cubic ScAl [Pm3̄m, no. 221], freestanding [100]-oriented nanowire, 0.76 nm in diameter,, wire stoichiometry Al₄Sc₄, 8 atoms in the 1D unit cell, temperature 300 K, axial current flow | PBEsol on rescaled r2SCAN geometries (remark: not checked against measurements) | ballistic conductance for a Fermi level shift of -0.2 eV: 1.81 G₀ | ballistic conductance for a Fermi level shift of -0.1 eV: 3.25 G₀ | ballistic conductance for a Fermi level shift of +0.1 eV: 3.50 G₀ | ballistic conductance for a Fermi level shift of +0.2 eV: 3.65 G₀
orthorhombic TiSi [Pnma, no. 62], freestanding [010]-oriented nanowire, 1.36 nm in diameter,, wire stoichiometry Ti₁₈Si₁₈, 36 atoms in the 1D unit cell, temperature 300 K, axial current flow | r2SCAN (remark: not checked against measurements; magnetic here, unlike the bulk, perhaps spuriously; functionals differ widely on its moments; another spin state competes) | Sharvin conductance: 3.44 G₀ | ballistic conductance per unit cross-sectional area: 0.182 ×10¹⁵ S/m² | Sharvin conductance per unit area relative to the bulk value: 0.725 | bulk-normalized conductivity (CRTA, same τ as bulk): 0.280 | majority-spin ballistic conductance fraction G_maj/(G_maj + G_min): 44 %
orthorhombic ZrSi₂ [Cmcm, no. 63], freestanding [100]-oriented nanowire, 0.83 nm in diameter,, wire stoichiometry Zr₄Si₈, 12 atoms in the 1D unit cell, temperature 300 K, axial current flow | PBEsol + non-self-consistent spin-orbit coupling on rescaled r2SCAN geometries (remark: not checked against measurements; partly reconstructed from the ideal cut) | Sharvin conductance: 2.18 G₀ | ballistic conductance per unit cross-sectional area: 0.315 ×10¹⁵ S/m² | Sharvin conductance per unit area relative to the bulk value: 0.927 | bulk-normalized conductivity (CRTA, same τ as bulk): 0.489
cubic AuAl₂ [Fm3̄m, no. 225], freestanding [100]-oriented nanowire, 0.59 nm in diameter,, wire stoichiometry Al₆Au₃, 9 atoms in the 1D unit cell, temperature 300 K, axial current flow | PBEsol + non-self-consistent spin-orbit coupling on rescaled r2SCAN geometries (remark: not checked against measurements; partly reconstructed from the ideal cut; run without spin, though it may be magnetic) | Sharvin conductance: 2.69 G₀ | ballistic conductance per unit cross-sectional area: 0.772 ×10¹⁵ S/m² | Sharvin conductance per unit area relative to the bulk value: 1.17 | bulk-normalized conductivity (CRTA, same τ as bulk): 0.444
orthorhombic Cu₃Al [Pmmn, no. 59], freestanding [001]-oriented nanowire, 0.98 nm in diameter,, 28 atoms per axial period (Al₇Cu₂₁), b longer than a, at 300 K, conduction along the wire axis | PBEsol on rescaled r2SCAN geometries (remark: not checked against measurements) | ballistic conductance for a Fermi level shift of -0.2 eV: 7.32 G₀ | ballistic conductance for a Fermi level shift of -0.1 eV: 7.79 G₀ | ballistic conductance for a Fermi level shift of +0.1 eV: 6.87 G₀ | ballistic conductance for a Fermi level shift of +0.2 eV: 6.52 G₀
cubic HfN [Fm3̄m, no. 225], freestanding [110]-oriented nanowire, 1.28 nm in diameter,, wire stoichiometry Hf₁₈N₁₈, 36 atoms in the 1D unit cell, temperature 300 K, axial current flow | r2SCAN (remark: not checked against measurements; magnetic here, unlike the bulk, perhaps spuriously; another spin state competes) | Sharvin conductance: 3.36 G₀ | ballistic conductance per unit cross-sectional area: 0.202 ×10¹⁵ S/m² | Sharvin conductance per unit area relative to the bulk value: 0.175 | bulk-normalized conductivity (CRTA, same τ as bulk): 0.0589 | majority-spin ballistic conductance fraction G_maj/(G_maj + G_min): 61 %
tetragonal Al₃Zr [I4/mmm, no. 139], freestanding [110]-oriented nanowire, 0.79 nm in diameter,, D023, Al₁₂Zr₄ per 16-atom repeat, 300 K, conduction along the wire | PBEsol on rescaled r2SCAN geometries (remark: not checked against measurements; very sensitive to the Fermi level; run without spin, though it may be magnetic) | Sharvin conductance: 2.60 G₀ | ballistic conductance per unit cross-sectional area: 0.416 ×10¹⁵ S/m² | Sharvin conductance per unit area relative to the bulk value: 0.957 | bulk-normalized conductivity (CRTA, same τ as bulk): 0.383
cubic CoSi₂ [Fm3̄m, no. 225], freestanding [100]-oriented nanowire, 1.64 nm in diameter,, wire stoichiometry Co₃₀Si₆₀, 90 atoms in the 1D unit cell, temperature 300 K, axial current flow | PBEsol on rescaled r2SCAN geometries (remark: not checked against measurements; partly reconstructed from the ideal cut) | ballistic conductance for a Fermi level shift of +0.2 eV: 6.72 G₀
hexagonal TaSi₂ [P6₂22, no. 180], freestanding [21̄1̄0]-oriented nanowire, 0.83 nm in diameter,, wire stoichiometry Ta₆Si₁₂, 18 atoms in the 1D unit cell, temperature 300 K, axial current flow | PBEsol + non-self-consistent spin-orbit coupling on rescaled r2SCAN geometries (remark: not checked against measurements; partly reconstructed from the ideal cut; very sensitive to the Fermi level) | Sharvin conductance: 2.78 G₀ | ballistic conductance per unit cross-sectional area: 0.398 ×10¹⁵ S/m² | Sharvin conductance per unit area relative to the bulk value: 1.07 | bulk-normalized conductivity (CRTA, same τ as bulk): 1.09
cubic PtAl₂ [Fm3̄m, no. 225], freestanding [110]-oriented nanowire, 1.14 nm in diameter,, wire stoichiometry Al₁₆Pt₉, 25 atoms in the 1D unit cell, temperature 300 K, axial current flow | PBEsol + non-self-consistent spin-orbit coupling on rescaled r2SCAN geometries (remark: not checked against measurements) | Sharvin conductance: 5.04 G₀ | ballistic conductance per unit cross-sectional area: 0.381 ×10¹⁵ S/m² | Sharvin conductance per unit area relative to the bulk value: 0.445 | bulk-normalized conductivity (CRTA, same τ as bulk): 0.244
cubic OsAl [Pm3̄m, no. 221], freestanding [110]-oriented nanowire, 0.99 nm in diameter,, wire stoichiometry Al₁₂Os₁₂, 24 atoms in the 1D unit cell, temperature 300 K, axial current flow | r2SCAN (remark: not checked against measurements; partly reconstructed from the ideal cut; very sensitive to the Fermi level) | ballistic conductance for a Fermi level shift of -0.2 eV: 2.07 G₀ | ballistic conductance for a Fermi level shift of -0.1 eV: 1.05 G₀ | ballistic conductance for a Fermi level shift of +0.1 eV: 2.04 G₀ | ballistic conductance for a Fermi level shift of +0.2 eV: 3.78 G₀
Ta2N [P-3m1], free-standing 0.58 nm diameter [2-1-10] nanowire, 6 atoms per repeat, as Ta4N2, 300 K, current along the wire | RPBE on rescaled r2SCAN geometries (remark: not checked against measurements) | Sharvin conductance: 4.12 G₀ | ballistic conductance per unit cross-sectional area: 1.20 ×10¹⁵ S/m² | Sharvin conductance per unit area relative to the bulk value: 1.77 | bulk-normalized conductivity (CRTA, same τ as bulk): 1.80 | majority-spin ballistic conductance fraction G_maj/(G_maj + G_min): 61 %
hexagonal VSi₂ [P6₂22, no. 180], freestanding [21̄1̄0]-oriented nanowire, 0.97 nm in diameter,, wire stoichiometry V₉Si₁₈, 27 atoms in the 1D unit cell, temperature 300 K, axial current flow | RPBE on rescaled r2SCAN geometries (remark: not checked against measurements; partly reconstructed from the ideal cut) | Sharvin conductance: 3.43 G₀ | ballistic conductance per unit cross-sectional area: 0.348 ×10¹⁵ S/m² | Sharvin conductance per unit area relative to the bulk value: 0.836 | bulk-normalized conductivity (CRTA, same τ as bulk): 0.906 | majority-spin ballistic conductance fraction G_maj/(G_maj + G_min): 48 %
tetragonal TaP [I4₁md, no. 109], freestanding [100]-oriented nanowire, 2.05 nm in diameter,, wire stoichiometry Ta₃₅P₃₅, 70 atoms in the 1D unit cell, temperature 300 K, axial current flow | PBEsol on rescaled r2SCAN geometries (remark: not checked against measurements; partly reconstructed from the ideal cut; the k-mesh may miscount a channel) | ballistic conductance for a Fermi level shift of -0.2 eV: 7.83 G₀ | ballistic conductance for a Fermi level shift of -0.1 eV: 8.83 G₀ | ballistic conductance for a Fermi level shift of +0.1 eV: 10.0 G₀ | ballistic conductance for a Fermi level shift of +0.2 eV: 10.6 G₀
Ru2Al3 [I4/mmm], free-standing 0.77 nm diameter [110] nanowire, 15 atoms per repeat, as Al9Ru6, 300 K, current along the wire | r2SCAN (remark: not checked against measurements) | Sharvin conductance: 4.16 G₀ | ballistic conductance per unit cross-sectional area: 0.692 ×10¹⁵ S/m² | Sharvin conductance per unit area relative to the bulk value: 1.35 | bulk-normalized conductivity (CRTA, same τ as bulk): 1.49
cubic Nb₃Al [Pm3̄n, no. 223], freestanding [110]-oriented nanowire, 0.58 nm in diameter,, wire stoichiometry Al₃Nb₈, 11 atoms in the 1D unit cell, temperature 300 K, axial current flow | PBEsol + non-self-consistent spin-orbit coupling on rescaled r2SCAN geometries (remark: not checked against measurements; partly reconstructed from the ideal cut; functionals differ widely on its moments; very sensitive to the Fermi level; run without spin, though it may be magnetic) | Sharvin conductance: 1.42 G₀ | ballistic conductance per unit cross-sectional area: 0.425 ×10¹⁵ S/m² | Sharvin conductance per unit area relative to the bulk value: 0.454 | bulk-normalized conductivity (CRTA, same τ as bulk): 0.243
Pd2Al3 [P-3m1], free-standing 1.25 nm diameter [0001] nanowire, 40 atoms per repeat, as Al24Pd16, 300 K, current along the wire | PBEsol + non-self-consistent spin-orbit coupling on rescaled r2SCAN geometries (remark: not checked against measurements) | ballistic conductance for a Fermi level shift of -0.2 eV: 7.97 G₀ | ballistic conductance for a Fermi level shift of -0.1 eV: 7.86 G₀ | ballistic conductance for a Fermi level shift of +0.1 eV: 8.04 G₀ | ballistic conductance for a Fermi level shift of +0.2 eV: 9.46 G₀
PdSi [Pnma], free-standing 0.57 nm diameter [010] nanowire, 6 atoms per repeat, as Pd3Si3, 300 K, current along the wire | RPBE on rescaled r2SCAN geometries (remark: not checked against measurements; gapped, so only thermal carriers conduct and the value is very unsure) | Sharvin conductance: 0.727 G₀ | ballistic conductance per unit cross-sectional area: 0.214 ×10¹⁵ S/m² | Sharvin conductance per unit area relative to the bulk value: 0.440 | bulk-normalized conductivity (CRTA, same τ as bulk): 0.193
tetragonal TiAl [P4/mmm, no. 123], freestanding [100]-oriented nanowire, 1.01 nm in diameter,, 4-atom-cell indexing, 20-atom period of composition Al₁₀Ti₁₀, T = 300 K, transport along the wire axis | PBEsol on rescaled r2SCAN geometries (remark: not checked against measurements) | Sharvin conductance: 3.74 G₀ | ballistic conductance per unit cross-sectional area: 0.363 ×10¹⁵ S/m² | Sharvin conductance per unit area relative to the bulk value: 0.405 | bulk-normalized conductivity (CRTA, same τ as bulk): 0.148 | majority-spin ballistic conductance fraction G_maj/(G_maj + G_min): 61 %
cubic ZrN [Fm3̄m, no. 225], freestanding [100]-oriented nanowire, 0.45 nm in diameter,, wire stoichiometry Zr₃N₃, 6 atoms in the 1D unit cell, temperature 300 K, axial current flow | RPBE on rescaled r2SCAN geometries (remark: not checked against measurements; run without spin, though it may be magnetic) | ballistic conductance for a Fermi level shift of -0.2 eV: 1.00 G₀ | ballistic conductance for a Fermi level shift of -0.1 eV: 1.02 G₀ | ballistic conductance for a Fermi level shift of +0.1 eV: 1.98 G₀ | ballistic conductance for a Fermi level shift of +0.2 eV: 2.00 G₀
cubic TiN [Fm3̄m, no. 225], freestanding [110]-oriented nanowire, 1.84 nm in diameter,, wire stoichiometry Ti₄₂N₄₂, 84 atoms in the 1D unit cell, temperature 300 K, axial current flow | RPBE on rescaled r2SCAN geometries (remark: not checked against measurements; the k-mesh may miscount a channel) | Sharvin conductance: 12.3 G₀ | ballistic conductance per unit cross-sectional area: 0.350 ×10¹⁵ S/m² | Sharvin conductance per unit area relative to the bulk value: 0.284 | bulk-normalized conductivity (CRTA, same τ as bulk): 0.0988 | majority-spin ballistic conductance fraction G_maj/(G_maj + G_min): 51 %